{"formula": "triclinic LiV3O6", "sg": "P1, No. 1", "case": "element: Li", "xc": "r2SCAN+U+rVV10", "mean Li–host binding energy [eV]": 3.39, "average voltage for full Li extraction [V]": 3.39, "volume expansion on Li insertion, relative to the empty host [%]": 1.6, "energy above the convex hull of competing phases for the host emptied of all lithium [meV atom⁻¹]": 99}